Computed values

WC predicts that Ag2 Gd1 Li1 (P4/mmm) has a density of states within about 0.4 eV of the Fermi level of 1.026 states/eV per atom, a spin polarisation near the Fermi level of -39.64 % and a largest spin moment on one atom of 7.085 μB.